First-principles data

Crystal	Case	Theory	Remark	Zn 2p binding energy shift relative to defect-free bulk in the initial-state approximation (single atom 3.5 Å from the defect centre) [eV]	S 2p binding energy shift relative to defect-free bulk in the initial-state approximation (single atom 3.6 Å from the defect centre) [eV]	S 2p binding energy shift relative to defect-free bulk in the initial-state approximation (single atom 3.7 Å from the defect centre) [eV]	Zn 2p binding energy shift relative to defect-free bulk in the initial-state approximation (single atom 3.7 Å from the defect centre) [eV]	Initial-state Zn 2p core-level shift (CLS) in binding energy vs. pristine bulk, mean over 2 atoms 4.2 Å from the defect centre [eV]	Sulfur 2p initial-state core-level shift (CLS) in binding energy with respect to the pristine crystal, for the one atom with the lower value among 2 inequivalent types 4.3 Å from the center of the defect [eV]
zinc-blende ZnS	sulfur divacancy (V_{S}–V_{S}), charge 0	r2SCAN	such values missed their lab check, which had only other elements	0.59	0.05	0.16	0.10	-0.01	-0.07